First-principles data

When Mn3PdC (manganese palladium carbide) [Pm-3m, No. 221] is calculated with HISS (remark: not the ground state), the magnetic moment is 2.54 μB/atom. When CrIr$_3$ [Pm$\bar{3}$m] is calculated with SCAN+rVV10, the magnetic moment is 0.32 μB/atom. When BaKO$_6$Ti$_2$ [Fm$\bar{3}$m] is calculated with GGA-PBEsol, the magnetic moment is 0.08 μB/atom. We ran LDA on manganese aluminium boride MAB phase (under biaxial strain of +3% in the (001) plane, other dimensions fixed) and found that its magnetic moment is 0.17 μB/atom. When rock-salt CrN [Fm-3m] is calculated with LDA, the magnetic moment is 0.63 μB/atom. We ran rVV10+SOC on Hf2VSe4Te2 [P3m1] (on the lattice of Hf2SnSe4Te2) and found that its magnetic moment is 0.14 μB/atom. When Mn2CSb [P6_3/mmc, no. 194] (using the Nb2CSb cell parameters) is calculated with mBEEF, the magnetic moment is 1.68 μB/atom. We ran r²SCAN on CrNi$_3$ [Pm$\bar{3}$m] (in the CrIr$_3$ lattice) (remark: doubtful: the cells may be in different spin or electronic states, so their differences needn't come from the stated change) and found that its magnetic moment is 1.27 μB/atom. We ran HSE12s on 1T-VTe2 [P-3m1] (+2.25% shear strain between [1-100] and [11-20]) and found that its magnetic moment is 0.56 μB/atom. We ran PBEsol+SOC on CGaGd$_3$ [Pm$\bar{3}$m] and found that its magnetic moment is 4.22 μB/atom. We ran LDA (VWN) on Ag$_2$CoInPd [P3m1] (biaxially strained by +1.6% in the (0001) plane) and found that its magnetic moment is 0.37 μB/atom. We ran GGA-PBEsol on Fe$_3$GaGe$_2$ [Cmmm] and found that its magnetic moment is 0.73 μB/atom. When BrClSe$_2$V$_2$ [Pm] is calculated with HSE06+D3(BJ), the magnetic moment is 0.67 μB/atom. When AgAuEu$_2$Mg$_4$ [Amm2] is calculated with r²SCAN, the magnetic moment is 1.82 μB/atom. We ran r²SCAN on BiS$_2$Ti [P$\bar{6}$m2] (shear strain of +1.8% between the [11$\bar{2}$0] and [0001] directions) and found that its magnetic moment is 0.23 μB/atom. We ran PBEsol+SOC on GeMg$_4$Mn$_4$Si$_3$ [I4mm] (remark: not the ground state) and found that its magnetic moment is 0.64 μB/atom. We ran r²SCAN on Sc3Co2Pd [P4/mmm] and found that its magnetic moment is 0.15 μB/atom. We ran TM on HfMn$_4$Zr [F$\bar{4}$3m] (uniaxial ε_[110] = +1%, ε$_⊥$ = 0) and found that its magnetic moment is 0.51 μB/atom. We ran r²SCAN on Ba2IrNiO6 [Fm-3m] (+3% biaxial strain in the (001) plane) (remark: doubtful: two programs disagree under PBEsol) and found that its magnetic moment is 0.50 μB/atom. When MnPt$_5$ [Cmmm] is calculated with LDA, the magnetic moment is 0.74 μB/atom. When AlCo$_2$Ni [P4/mmm] is calculated with AM05+SOC, the magnetic moment is 0.69 μB/atom. When MnAl2S2Se2 [P1] is calculated with vdW-DF-cx+U, the magnetic moment is 0.71 μB/atom. When CrSn$_2$ [P6$_2$22] is calculated with AM05 (remark: not the ground state), the magnetic moment is 1.16 μB/atom. We ran rVV10+SOC on S$_7$Sn$_3$TeV [P3m1] (in the Sn$_3$ZrS$_7$Te lattice) and found that its magnetic moment is 0.10 μB/atom.